Relaxed structures from a DFT study of the reaction N-Zr(NMe2)3* + N2H4 → N-Zr(NMe2)2(NHNH2)* + HNMe2 (co-reactant's ligand exchange; following N-H* + Zr(NMe2)4 → N-Zr(NMe2)3* + HNMe2; the grafted Zr is bonded to one NH and one NH2 of the surface) on β-Si3N4(0001) with 6.0 NH2 and 6.0 NH per nm²

They can include metastable forms, forms that only their symmetry keeps from distorting, and reference structures, such as a clean host or a free molecule. Many lattices were held, and may come from another functional. Learned potentials proposed many of the starting structures, and made any amorphous part.

A slab (6 C, 66 H, 74 N, 45 Si and 1 Zr atoms), relaxed in r2SCAN+rVV10 with the first 60 atoms held:
192
Lattice="13.1581 0 0 -6.5791 11.3953 0 0 0 27.5" pbc="T T F"
H 10.907 0.976 6
H 6.859 1.361 6
H 1.971 1.461 6
H 4.328 4.775 6
H 0.28 5.159 6
H 8.55 5.26 6
H -2.251 8.573 6
H 6.859 8.958 6
H 1.971 9.058 6
H 4.546 1.866 6.36
H -0.657 2.727 6.36
H 9.268 3.005 6.359
H -2.033 5.664 6.36
H 5.922 6.525 6.36
H 2.69 6.803 6.359
H 4.546 9.463 6.36
H -0.657 10.323 6.36
H -3.89 10.602 6.359
N 8.772 0 7.197
Si 10.487 0.212 7.197
Si 7.731 1.378 7.197
Si 1.52 2.207 7.197
N -0.203 2.392 7.197
N 4.609 2.426 7.197
N 8.752 2.779 7.197
N 2.193 3.798 7.197
Si 3.908 4.011 7.197
Si 1.152 5.177 7.197
Si 8.099 6.006 7.197
N -1.97 6.225 7.197
N 6.376 6.19 7.197
N 2.173 6.577 7.197
N -4.386 7.597 7.197
Si -2.672 7.809 7.197
Si 7.731 8.975 7.197
Si 1.52 9.804 7.197
N -0.203 9.989 7.197
N 4.609 10.023 7.197
N -4.406 10.375 7.197
N 4.386 0 8.649
N 10.985 1.02 8.649
N 1.97 1.372 8.649
N 6.782 1.406 8.649
Si 5.059 1.591 8.649
Si -1.152 2.42 8.649
Si 9.251 3.586 8.649
N -2.193 3.798 8.649
N 4.406 4.818 8.649
N 0.203 5.205 8.649
N 8.549 5.171 8.649
Si -1.52 5.39 8.649
Si 5.427 6.218 8.649
Si 2.672 7.384 8.649
N 4.386 7.597 8.649
N -2.173 8.617 8.649
N 1.97 8.969 8.649
N 6.782 9.003 8.649
Si 5.059 9.188 8.649
Si -1.152 10.017 8.649
Si -3.908 11.183 8.649
N 8.773 0 10.133
Si 10.493 0.2 10.099
Si 7.738 1.389 10.102
Si 1.506 2.21 10.1
N -0.22 2.392 10.095
N 4.615 2.413 10.092
N 8.762 2.792 10.096
N 2.189 3.8 10.124
Si 3.91 3.999 10.099
Si 1.156 5.191 10.111
Si 8.084 6.008 10.1
N -1.964 6.21 10.095
N 6.362 6.192 10.095
N 2.179 6.592 10.094
N -4.386 7.597 10.134
Si -2.665 7.797 10.1
Si 7.737 8.988 10.102
Si 1.505 9.803 10.102
N -0.219 9.992 10.094
N 4.617 10.011 10.093
N -4.399 10.388 10.094
N 1.952 1.376 11.55
N 4.411 4.8 11.545
N 4.384 0.005 11.648
N 10.99 1.004 11.555
N 6.794 1.422 11.555
Si 5.073 1.594 11.557
Si -1.157 2.408 11.559
Si 9.249 3.601 11.556
N 0.218 5.228 11.57
N 8.534 5.175 11.556
Si -1.497 5.389 11.557
Si 5.41 6.202 11.553
Si 2.663 7.396 11.558
N 4.384 7.594 11.642
N -2.168 8.604 11.551
N 1.948 8.972 11.556
N 6.79 9.018 11.556
Si 5.07 9.178 11.552
Si -1.166 10.012 11.553
Si -3.914 11.2 11.556
N -2.19 3.8 11.664
N -0.148 2.417 12.945
N 4.579 2.466 12.938
N 8.753 2.725 12.941
N 6.416 6.21 12.936
N -2.043 6.254 12.936
N 2.178 6.529 12.944
N -0.165 10.022 12.937
N 4.547 10.039 12.933
N -4.413 10.326 12.937
Si 10.459 0.214 13
Si 7.714 1.364 13.021
Si 1.558 2.217 13.012
Si 3.901 4.036 13.017
Si 8.106 6.017 13.006
Si -2.693 7.839 13.012
Si 7.714 8.967 13.02
Si 1.528 9.802 13.018
Si 1.144 5.168 13.061
N 8.761 0 13.179
N 2.198 3.803 13.15
N 8.763 7.601 13.18
H 4.156 1.839 13.624
H 9.511 2.668 13.621
H -0.45 3.151 13.589
H -2.537 5.626 13.569
H 2.947 6.475 13.615
H 6.062 6.868 13.631
H 4.113 9.405 13.607
H -3.657 10.282 13.623
H -0.499 10.711 13.614
H -0.625 5.738 14.332
N 10.96 1.1 14.411
H 11.967 1.236 14.398
N 6.724 1.297 14.432
N 2.141 1.399 14.414
N 4.289 4.939 14.417
N 8.656 5.173 14.437
N -2.26 8.755 14.408
N 6.713 8.891 14.428
N 2.091 8.97 14.421
H 8.279 4.233 14.51
N 0.19 5.135 14.48
H 1.814 8.002 14.521
H -1.28 8.975 14.528
H 6.028 9.625 14.547
H 1.834 0.452 14.586
H 6.041 2.028 14.578
H 5.243 5.128 14.678
H 3.655 4.815 15.203
H 10.682 0.641 15.273
H 7.204 1.047 15.286
H 2.147 1.951 15.265
H -2.421 4.494 15.331
H 8.433 5.706 15.272
H -2.67 8.42 15.27
H 7.215 8.712 15.288
H 2.003 9.479 15.291
H 11.191 2.937 15.404
N -1.954 3.813 15.938
H -0.079 1.281 15.963
H -0.49 7.389 16.168
Zr 0.359 4.582 16.516
H 3.657 6.674 16.473
H 1.933 7.041 16.558
H 9.407 3.619 16.846
N 2.391 5.02 16.935
C 0.036 1.375 17.043
C 2.723 6.43 17.009
N 10.391 3.57 17.108
H 4.412 4.393 17.131
C -0.753 7.326 17.23
H -1.794 7.681 17.333
H 0.785 0.624 17.351
N 0.448 2.709 17.395
H 12.239 1.102 17.522
H 3.187 3.158 17.476
C 3.414 4.223 17.573
H 10.571 4.354 17.731
N -0.6 5.976 17.728
H -0.117 8.047 17.774
H 2.844 6.773 18.053
H 3.512 4.454 18.65
C 0.774 2.795 18.806
H 1.605 2.122 19.076
H 1.091 3.81 19.077
C -0.941 5.899 19.13
H -1.964 6.271 19.318
H -0.086 2.528 19.442
H -0.896 4.868 19.492
H -0.267 6.505 19.759

A slab (6 C, 66 H, 74 N, 45 Si and 1 Zr atoms), relaxed in r2SCAN+rVV10 with the first 60 atoms held:
192
Lattice="13.1581 0 0 -6.5791 11.3953 0 0 0 27.5" pbc="T T F"
H 10.907 0.976 6
H 6.859 1.361 6
H 1.971 1.461 6
H 4.328 4.775 6
H 0.28 5.159 6
H 8.55 5.26 6
H -2.251 8.573 6
H 6.859 8.958 6
H 1.971 9.058 6
H 4.546 1.866 6.36
H -0.657 2.727 6.36
H 9.268 3.005 6.359
H -2.033 5.664 6.36
H 5.922 6.525 6.36
H 2.69 6.803 6.359
H 4.546 9.463 6.36
H -0.657 10.323 6.36
H -3.89 10.602 6.359
N 8.772 0 7.197
Si 10.487 0.212 7.197
Si 7.731 1.378 7.197
Si 1.52 2.207 7.197
N -0.203 2.392 7.197
N 4.609 2.426 7.197
N 8.752 2.779 7.197
N 2.193 3.798 7.197
Si 3.908 4.011 7.197
Si 1.152 5.177 7.197
Si 8.099 6.006 7.197
N -1.97 6.225 7.197
N 6.376 6.19 7.197
N 2.173 6.577 7.197
N -4.386 7.597 7.197
Si -2.672 7.809 7.197
Si 7.731 8.975 7.197
Si 1.52 9.804 7.197
N -0.203 9.989 7.197
N 4.609 10.023 7.197
N -4.406 10.375 7.197
N 4.386 0 8.649
N 10.985 1.02 8.649
N 1.97 1.372 8.649
N 6.782 1.406 8.649
Si 5.059 1.591 8.649
Si -1.152 2.42 8.649
Si 9.251 3.586 8.649
N -2.193 3.798 8.649
N 4.406 4.818 8.649
N 0.203 5.205 8.649
N 8.549 5.171 8.649
Si -1.52 5.39 8.649
Si 5.427 6.218 8.649
Si 2.672 7.384 8.649
N 4.386 7.597 8.649
N -2.173 8.617 8.649
N 1.97 8.969 8.649
N 6.782 9.003 8.649
Si 5.059 9.188 8.649
Si -1.152 10.017 8.649
Si -3.908 11.183 8.649
Si 10.492 0.196 10.098
Si 7.741 1.388 10.099
Si 1.507 2.211 10.094
N -0.217 2.388 10.091
N 4.613 2.414 10.098
N 8.758 2.794 10.094
N 2.191 3.799 10.135
Si 3.911 4.003 10.101
Si 1.158 5.193 10.105
Si 8.085 6.01 10.103
N -1.96 6.212 10.095
N 6.359 6.191 10.094
N 2.181 6.592 10.096
N -4.386 7.599 10.128
Si -2.665 7.797 10.105
Si 7.738 8.989 10.105
Si 1.506 9.804 10.101
N -0.218 9.988 10.093
N 4.619 10.009 10.095
N -4.399 10.392 10.099
N 2.193 11.394 10.125
N 10.984 1.002 11.549
Si 5.078 1.579 11.548
Si -1.174 2.406 11.54
N 1.965 1.381 11.55
N 6.797 1.409 11.553
Si 9.245 3.61 11.552
N -2.193 3.8 11.644
N 4.399 4.812 11.55
N 0.219 5.216 11.558
N 8.531 5.181 11.558
Si -1.498 5.388 11.559
Si 5.415 6.213 11.556
Si 2.666 7.401 11.56
N 4.385 7.602 11.649
N -2.166 8.598 11.559
N 1.952 8.975 11.555
N 6.8 9.026 11.562
Si 5.08 9.188 11.56
Si -1.161 10 11.553
Si -3.908 11.195 11.563
N -2.19 11.389 11.645
N -0.167 2.404 12.919
N 4.57 2.458 12.921
N 8.752 2.732 12.932
N -2.014 6.247 12.941
N 6.422 6.231 12.934
N 2.165 6.533 12.945
N -0.151 10.026 12.932
N 4.571 10.057 12.94
Si 10.482 0.231 13.018
Si 7.735 1.365 13.008
Si 1.525 2.233 12.98
Si 3.918 4.034 13.021
Si 1.127 5.177 13.046
Si 8.117 6.019 13.024
Si -2.673 7.827 13.032
Si 7.728 8.971 13.031
Si 1.542 9.807 13.019
N -4.411 10.35 12.962
N 8.773 0.001 13.174
N 2.205 3.804 13.194
N -4.382 7.607 13.172
H 9.519 2.668 13.605
H -0.525 3.08 13.595
H -2.449 5.604 13.603
H 2.914 6.49 13.638
H 6.084 6.915 13.614
H 4.158 9.426 13.629
H -0.531 10.653 13.638
H -3.659 10.284 13.652
H 4.711 1.928 13.772
N 10.877 1.141 14.423
N 6.751 1.36 14.448
N 4.367 4.898 14.429
N 8.662 5.178 14.431
N -2.22 8.72 14.439
N 6.729 8.886 14.435
N 2.105 8.982 14.424
H 8.385 4.206 14.492
N 0.269 4.997 14.503
H 5.337 5.164 14.531
H -1.225 8.897 14.506
N 1.814 1.55 14.573
H 1.811 8.025 14.562
H 6.059 9.625 14.596
H 1.349 0.652 14.7
H 11.821 1.398 14.679
H 6.409 2.267 14.747
H -0.447 5.688 14.698
H 2.799 1.393 14.766
H 7.214 0.915 15.232
H 10.334 0.896 15.239
H 3.982 4.485 15.276
H 8.507 5.646 15.322
H -2.515 8.235 15.287
H 7.216 8.627 15.284
H 2.074 9.509 15.287
H -2.609 5.828 15.649
Zr 1.098 3.676 15.963
H 0.773 6.911 16.152
H -2.002 3.625 16.399
H 4.711 2.158 16.516
N -2.437 6.263 16.553
H 3.173 1.298 16.73
N -0.334 2.391 16.739
N 3.016 3.408 16.872
H -1.576 5.849 16.919
H 12.484 0.32 17.04
H 10.761 2.017 17.014
C 3.744 2.17 17.057
C 11.492 2.838 17.081
H 1.018 0.837 17.17
H 4.779 4.555 17.222
C 0.804 6.627 17.206
C -0.013 1.137 17.383
N 0.636 5.196 17.352
H 3.253 5.434 17.413
N 9.581 5.912 17.361
C 3.731 4.465 17.566
H 1.762 6.983 17.628
H 0.011 7.189 17.729
H 9.724 5.015 17.823
H 3.986 2.007 18.121
H -1.721 3.227 18.115
H -3.655 6.612 18.089
H -0.117 1.195 18.48
H 3.78 4.275 18.651
C 0.569 4.855 18.76
H 0.472 3.774 18.895
H 1.471 5.178 19.307
H -0.289 5.342 19.256

A slab (6 C, 66 H, 74 N, 45 Si and 1 Zr atoms), relaxed in r2SCAN+rVV10 with the first 60 atoms held:
192
Lattice="13.1581 0 0 -6.5791 11.3953 0 0 0 27.5" pbc="T T F"
H 10.907 0.976 6
H 6.859 1.361 6
H 1.971 1.461 6
H 4.328 4.775 6
H 0.28 5.159 6
H 8.55 5.26 6
H -2.251 8.573 6
H 6.859 8.958 6
H 1.971 9.058 6
H 4.546 1.866 6.36
H -0.657 2.727 6.36
H 9.268 3.005 6.359
H -2.033 5.664 6.36
H 5.922 6.525 6.36
H 2.69 6.803 6.359
H 4.546 9.463 6.36
H -0.657 10.323 6.36
H -3.89 10.602 6.359
N 8.772 0 7.197
Si 10.487 0.212 7.197
Si 7.731 1.378 7.197
Si 1.52 2.207 7.197
N -0.203 2.392 7.197
N 4.609 2.426 7.197
N 8.752 2.779 7.197
N 2.193 3.798 7.197
Si 3.908 4.011 7.197
Si 1.152 5.177 7.197
Si 8.099 6.006 7.197
N -1.97 6.225 7.197
N 6.376 6.19 7.197
N 2.173 6.577 7.197
N -4.386 7.597 7.197
Si -2.672 7.809 7.197
Si 7.731 8.975 7.197
Si 1.52 9.804 7.197
N -0.203 9.989 7.197
N 4.609 10.023 7.197
N -4.406 10.375 7.197
N 4.386 0 8.649
N 10.985 1.02 8.649
N 1.97 1.372 8.649
N 6.782 1.406 8.649
Si 5.059 1.591 8.649
Si -1.152 2.42 8.649
Si 9.251 3.586 8.649
N -2.193 3.798 8.649
N 4.406 4.818 8.649
N 0.203 5.205 8.649
N 8.549 5.171 8.649
Si -1.52 5.39 8.649
Si 5.427 6.218 8.649
Si 2.672 7.384 8.649
N 4.386 7.597 8.649
N -2.173 8.617 8.649
N 1.97 8.969 8.649
N 6.782 9.003 8.649
Si 5.059 9.188 8.649
Si -1.152 10.017 8.649
Si -3.908 11.183 8.649
N 8.773 0 10.135
Si 10.493 0.2 10.099
Si 7.738 1.389 10.102
Si 1.506 2.21 10.099
N -0.22 2.391 10.095
N 4.616 2.414 10.093
N 8.763 2.792 10.097
N 2.19 3.799 10.125
Si 3.91 3.999 10.101
Si 1.156 5.191 10.108
Si 8.084 6.007 10.101
N -1.965 6.21 10.093
N 6.36 6.19 10.096
N 2.179 6.591 10.094
N 8.771 7.597 10.133
Si -2.666 7.798 10.1
Si 7.737 8.988 10.103
Si 1.506 9.803 10.102
N -0.219 9.991 10.094
N 4.617 10.011 10.094
N -4.399 10.388 10.094
N 1.952 1.376 11.549
N 4.409 4.801 11.549
N -2.17 8.605 11.55
N 4.384 0.005 11.648
N 10.992 1.004 11.556
N 6.795 1.422 11.556
Si 5.074 1.594 11.557
Si -1.157 2.409 11.558
Si 9.248 3.602 11.556
N 0.216 5.227 11.565
N 8.532 5.175 11.559
Si -1.499 5.389 11.554
Si 5.411 6.202 11.556
Si 2.663 7.395 11.559
N 4.384 7.593 11.644
N 1.951 8.972 11.555
N 6.79 9.018 11.556
Si 5.071 9.177 11.552
Si -1.166 10.011 11.553
Si -3.913 11.2 11.555
N -2.19 3.799 11.663
N -0.149 2.416 12.946
N 4.578 2.466 12.937
N 8.754 2.722 12.94
N 6.414 6.206 12.94
N -2.049 6.254 12.929
N 2.175 6.528 12.943
N -0.163 10.019 12.934
N 4.548 10.038 12.934
N -4.412 10.327 12.938
Si 10.461 0.213 13
Si 7.715 1.362 13.022
Si 1.558 2.217 13.01
Si 3.898 4.034 13.021
Si 8.106 6.017 13.012
Si -2.694 7.841 13.012
Si 7.714 8.967 13.021
Si 1.529 9.802 13.017
Si 1.139 5.169 13.056
N 8.764 0 13.181
N 2.195 3.804 13.154
N 8.762 7.603 13.181
H 4.159 1.836 13.623
H 9.505 2.676 13.626
H -0.442 3.165 13.58
H -2.542 5.626 13.563
H 2.937 6.482 13.622
H 6.059 6.863 13.635
H 4.112 9.402 13.605
H -3.655 10.282 13.621
H -0.508 10.69 13.621
H -0.646 5.75 14.284
N 10.971 1.086 14.423
H 11.979 1.226 14.393
N 6.723 1.296 14.43
N 2.149 1.401 14.409
N 4.289 4.925 14.433
N 8.662 5.176 14.437
N -2.252 8.751 14.409
N 6.714 8.892 14.429
N 2.092 8.972 14.42
H 8.29 4.236 14.532
N 0.157 5.134 14.454
H 1.8 8.01 14.531
H 1.848 0.454 14.594
H 6.047 2.033 14.58
H -1.266 8.924 14.554
H 6.029 9.625 14.555
H 5.245 5.107 14.694
H 3.669 4.782 15.225
H 10.726 0.574 15.266
H 7.195 1.033 15.285
H 2.191 1.958 15.254
H 11.251 3.015 15.31
H 8.479 5.703 15.286
H -2.691 8.432 15.262
H 7.208 8.693 15.289
H 2.004 9.487 15.287
H 10.563 4.48 15.382
N -2.012 3.834 15.923
H -0.002 1.415 15.97
H -2.234 6.449 16.329
H 3.507 6.724 16.35
Zr 0.266 4.677 16.51
H 1.798 7.142 16.582
H 9.766 2.667 16.827
N 2.251 5.141 17.046
C 2.623 6.544 16.985
C 0.086 1.466 17.057
N 10.351 3.464 17.073
H 0.914 0.793 17.343
H 4.258 4.482 17.288
C -1.905 6.751 17.328
H -1.803 7.851 17.324
H 12.325 1.03 17.495
N 0.311 2.82 17.493
H 3 3.312 17.736
C 3.258 4.373 17.744
N -0.655 6.113 17.681
H 11.021 3.141 17.768
H -2.712 6.496 18.034
H 2.854 6.945 17.988
H 3.365 4.692 18.797
C 0.511 2.864 18.93
C -0.174 6.595 18.957
H -0.057 7.692 18.957
H 1.376 2.256 19.245
H 0.801 6.16 19.192
H 0.692 3.889 19.271
H -0.365 2.481 19.482
H -0.867 6.346 19.779

A slab (6 C, 62 H, 72 N, 45 Si and 1 Zr atoms), relaxed in r2SCAN+rVV10 with the first 60 atoms held:
186
Lattice="13.1581 0 0 -6.5791 11.3953 0 0 0 27.5" pbc="T T F"
H 10.907 0.976 6
H 6.859 1.361 6
H 1.971 1.461 6
H 4.328 4.775 6
H 0.28 5.159 6
H 8.55 5.26 6
H -2.251 8.573 6
H 6.859 8.958 6
H 1.971 9.058 6
H 4.546 1.866 6.36
H -0.657 2.727 6.36
H 9.268 3.005 6.359
H -2.033 5.664 6.36
H 5.922 6.525 6.36
H 2.69 6.803 6.359
H 4.546 9.463 6.36
H -0.657 10.323 6.36
H -3.89 10.602 6.359
N 8.772 0 7.197
Si 10.487 0.212 7.197
Si 7.731 1.378 7.197
Si 1.52 2.207 7.197
N -0.203 2.392 7.197
N 4.609 2.426 7.197
N 8.752 2.779 7.197
N 2.193 3.798 7.197
Si 3.908 4.011 7.197
Si 1.152 5.177 7.197
Si 8.099 6.006 7.197
N -1.97 6.225 7.197
N 6.376 6.19 7.197
N 2.173 6.577 7.197
N -4.386 7.597 7.197
Si -2.672 7.809 7.197
Si 7.731 8.975 7.197
Si 1.52 9.804 7.197
N -0.203 9.989 7.197
N 4.609 10.023 7.197
N -4.406 10.375 7.197
N 4.386 0 8.649
N 10.985 1.02 8.649
N 1.97 1.372 8.649
N 6.782 1.406 8.649
Si 5.059 1.591 8.649
Si -1.152 2.42 8.649
Si 9.251 3.586 8.649
N -2.193 3.798 8.649
N 4.406 4.818 8.649
N 0.203 5.205 8.649
N 8.549 5.171 8.649
Si -1.52 5.39 8.649
Si 5.427 6.218 8.649
Si 2.672 7.384 8.649
N 4.386 7.597 8.649
N -2.173 8.617 8.649
N 1.97 8.969 8.649
N 6.782 9.003 8.649
Si 5.059 9.188 8.649
Si -1.152 10.017 8.649
Si -3.908 11.183 8.649
Si 10.492 0.197 10.099
Si 7.741 1.388 10.1
Si 1.507 2.212 10.093
N -0.217 2.388 10.091
N 4.613 2.413 10.098
N 8.757 2.795 10.095
N 2.192 3.8 10.133
Si 3.912 4.003 10.101
Si 1.158 5.193 10.105
Si 8.085 6.009 10.101
N -1.96 6.211 10.097
N 6.36 6.192 10.094
N 2.182 6.592 10.096
N -4.386 7.599 10.129
Si -2.665 7.796 10.103
Si 7.737 8.989 10.104
Si 1.507 9.803 10.102
N -0.218 9.986 10.094
N 4.619 10.01 10.095
N -4.399 10.392 10.098
N 2.193 11.393 10.123
N 10.981 1.004 11.549
N 1.969 1.382 11.546
Si 5.079 1.578 11.548
Si -1.173 2.405 11.542
N 6.797 1.405 11.553
Si 9.244 3.609 11.555
N -2.194 3.8 11.647
N 4.401 4.811 11.55
N 0.22 5.213 11.557
N 8.534 5.183 11.556
Si -1.497 5.387 11.562
Si 5.416 6.212 11.556
Si 2.665 7.4 11.562
N -2.17 8.599 11.557
N 1.953 8.975 11.556
N 6.798 9.025 11.56
Si 5.077 9.188 11.56
Si -1.16 9.998 11.554
Si -3.908 11.197 11.559
N -2.189 11.388 11.645
N 4.385 7.601 11.651
N -0.163 2.398 12.917
N 4.573 2.458 12.921
N 8.742 2.737 12.936
N 6.428 6.23 12.933
N -2.004 6.255 12.944
N 2.161 6.532 12.945
N -0.155 10.01 12.937
N 4.568 10.058 12.939
Si 10.48 0.234 13.019
Si 7.732 1.364 13.01
Si 1.528 2.231 12.977
Si 3.92 4.034 13.022
Si 1.124 5.174 13.047
Si 8.123 6.02 13.019
Si -2.674 7.825 13.024
Si 7.725 8.975 13.027
Si 1.541 9.803 13.021
N -4.414 10.351 12.956
N 8.77 -0.001 13.172
N 2.209 3.803 13.194
N -4.381 7.612 13.18
H 9.504 2.68 13.615
H -0.516 3.07 13.601
H -2.404 5.626 13.641
H 2.905 6.495 13.643
H 6.087 6.909 13.615
H 4.153 9.427 13.625
H -3.662 10.299 13.645
H -0.537 10.63 13.647
H 4.707 1.926 13.771
N 10.868 1.144 14.423
N 6.747 1.35 14.449
N 4.374 4.899 14.428
N 8.689 5.192 14.425
N -2.235 8.728 14.436
N 6.724 8.897 14.431
N 2.105 8.983 14.429
N 0.263 4.972 14.494
H 5.345 5.163 14.525
N 1.822 1.54 14.563
H 8.4 4.234 14.563
H 1.806 8.031 14.588
H -1.244 8.857 14.597
H 6.047 9.635 14.574
H 1.346 0.649 14.689
H 11.803 1.431 14.682
H 6.398 2.253 14.749
H -0.489 5.621 14.691
H 2.805 1.374 14.758
H 7.211 0.907 15.232
H 10.327 0.899 15.24
H 3.994 4.487 15.278
H 8.639 5.724 15.285
H -2.686 8.391 15.278
H 7.203 8.66 15.29
H 2.106 9.522 15.284
Zr 1.13 3.674 15.957
H 0.434 6.886 16.114
H 4.709 2.103 16.547
N -0.332 2.386 16.693
H -1.783 3.908 16.672
H 12.3 0.333 16.839
H 3.142 1.292 16.759
H 10.711 2.276 16.836
N 3.045 3.406 16.874
H 0.874 0.685 16.979
C 3.738 2.151 17.08
C -1.606 2.928 17.124
C -0.123 1.061 17.229
H 4.818 4.538 17.232
C 0.422 6.598 17.167
N 0.699 5.192 17.322
H 3.288 5.423 17.426
C 3.769 4.454 17.574
H -0.564 6.872 17.588
H 1.166 7.223 17.696
H 3.966 1.993 18.148
H -1.652 3.045 18.219
H -0.212 1.044 18.329
H 3.814 4.253 18.657
C 0.704 4.845 18.73
H 0.909 3.778 18.869
H -0.265 5.069 19.207
H 1.472 5.407 19.288

A slab (6 C, 62 H, 72 N, 45 Si and 1 Zr atoms), relaxed in r2SCAN+rVV10 with the first 60 atoms held:
186
Lattice="13.1581 0 0 -6.5791 11.3953 0 0 0 27.5" pbc="T T F"
H 10.907 0.976 6
H 6.859 1.361 6
H 1.971 1.461 6
H 4.328 4.775 6
H 0.28 5.159 6
H 8.55 5.26 6
H -2.251 8.573 6
H 6.859 8.958 6
H 1.971 9.058 6
H 4.546 1.866 6.36
H -0.657 2.727 6.36
H 9.268 3.005 6.359
H -2.033 5.664 6.36
H 5.922 6.525 6.36
H 2.69 6.803 6.359
H 4.546 9.463 6.36
H -0.657 10.323 6.36
H -3.89 10.602 6.359
N 8.772 0 7.197
Si 10.487 0.212 7.197
Si 7.731 1.378 7.197
Si 1.52 2.207 7.197
N -0.203 2.392 7.197
N 4.609 2.426 7.197
N 8.752 2.779 7.197
N 2.193 3.798 7.197
Si 3.908 4.011 7.197
Si 1.152 5.177 7.197
Si 8.099 6.006 7.197
N -1.97 6.225 7.197
N 6.376 6.19 7.197
N 2.173 6.577 7.197
N -4.386 7.597 7.197
Si -2.672 7.809 7.197
Si 7.731 8.975 7.197
Si 1.52 9.804 7.197
N -0.203 9.989 7.197
N 4.609 10.023 7.197
N -4.406 10.375 7.197
N 4.386 0 8.649
N 10.985 1.02 8.649
N 1.97 1.372 8.649
N 6.782 1.406 8.649
Si 5.059 1.591 8.649
Si -1.152 2.42 8.649
Si 9.251 3.586 8.649
N -2.193 3.798 8.649
N 4.406 4.818 8.649
N 0.203 5.205 8.649
N 8.549 5.171 8.649
Si -1.52 5.39 8.649
Si 5.427 6.218 8.649
Si 2.672 7.384 8.649
N 4.386 7.597 8.649
N -2.173 8.617 8.649
N 1.97 8.969 8.649
N 6.782 9.003 8.649
Si 5.059 9.188 8.649
Si -1.152 10.017 8.649
Si -3.908 11.183 8.649
N 8.773 0 10.13
Si 10.494 0.2 10.1
Si 7.739 1.39 10.101
Si 1.506 2.209 10.101
N -0.22 2.393 10.096
N 4.614 2.413 10.091
N 8.761 2.793 10.095
N 2.191 3.799 10.132
Si 3.912 3.999 10.1
Si 1.157 5.19 10.109
Si 8.086 6.008 10.101
N -1.96 6.21 10.097
N 6.362 6.191 10.093
N 2.18 6.59 10.094
N -4.386 7.598 10.132
Si -2.664 7.796 10.102
Si 7.737 8.988 10.103
Si 1.505 9.805 10.099
N -0.22 9.99 10.094
N 4.618 10.011 10.094
N -4.401 10.391 10.095
N 4.415 4.8 11.549
N 4.381 0.002 11.644
N 10.993 1.003 11.554
N 1.949 1.379 11.556
N 6.792 1.42 11.551
Si 5.073 1.588 11.551
Si -1.16 2.409 11.56
Si 9.247 3.602 11.556
N 0.22 5.224 11.571
N 8.535 5.177 11.556
Si -1.5 5.386 11.561
Si 5.416 6.205 11.553
Si 2.669 7.4 11.552
N 4.388 7.597 11.643
N -2.168 8.598 11.556
N 1.949 8.972 11.551
N 6.794 9.02 11.557
Si 5.074 9.184 11.555
Si -1.169 10.008 11.552
Si -3.916 11.201 11.557
N -2.191 3.798 11.654
N -0.148 2.426 12.946
N 4.574 2.456 12.933
N 8.749 2.727 12.937
N -2.029 6.245 12.947
N 6.424 6.219 12.933
N 2.191 6.527 12.938
N -0.167 10.021 12.933
N 4.551 10.047 12.936
N -4.408 10.324 12.94
Si 10.461 0.223 13.006
Si 7.715 1.367 13.015
Si 1.553 2.217 13.02
Si 3.911 4.028 13.018
Si 1.154 5.168 13.047
Si 8.114 6.01 13.016
Si -2.683 7.828 13.02
Si 7.721 8.961 13.021
Si 1.525 9.812 13.004
N 8.76 0.002 13.168
N 2.206 3.804 13.18
N -4.387 7.599 13.187
H 4.155 1.825 13.619
H 9.509 2.666 13.616
H -0.488 3.107 13.625
H -2.504 5.616 13.599
H 2.963 6.477 13.605
H 6.075 6.886 13.622
H 4.128 9.413 13.617
H -3.648 10.279 13.62
H -0.505 10.699 13.617
H -0.596 5.789 14.345
N 10.895 1.138 14.403
N 6.72 1.295 14.426
N 2.135 1.388 14.417
N 4.346 4.923 14.414
N 8.677 5.173 14.424
N -2.239 8.739 14.42
N 6.714 8.889 14.425
N 2.073 8.97 14.411
H 11.878 1.352 14.492
H 8.365 4.217 14.54
N 0.219 5.181 14.493
H 1.75 8.012 14.478
H 1.823 0.441 14.582
H 6.051 2.041 14.563
H 5.315 5.123 14.609
H -1.253 8.918 14.56
H 6.045 9.637 14.552
H 3.775 4.795 15.241
H 10.516 0.79 15.274
H 7.219 1.083 15.28
H 2.155 1.933 15.269
H 8.581 5.7 15.284
H -2.679 8.422 15.274
H 7.209 8.686 15.284
H 1.915 9.476 15.274
H -0.088 1.81 15.883
H 4.019 6.847 16.265
H 2.356 7.409 16.399
Zr 0.681 5.046 16.515
H -2.034 5.115 16.727
H -2.515 6.811 16.689
C 3.115 6.792 16.892
C -0.158 1.91 16.966
N 2.637 5.433 17.066
H 11.956 1.72 17.268
H 4.555 4.555 17.302
C -1.93 6.071 17.262
H 0.458 1.11 17.411
N 0.298 3.213 17.376
N -0.539 6.455 17.381
H -0.862 8.538 17.532
C 3.577 4.62 17.81
H 3.193 3.603 17.926
H 3.343 7.266 17.861
C -0.364 7.709 18.065
H 0.698 7.958 18.15
H -2.416 5.949 18.245
C 0.337 3.336 18.824
H 3.766 5.035 18.813
H 0.673 4.338 19.126
H -0.784 7.685 19.085
H 1.036 2.613 19.273
H -0.652 3.173 19.282
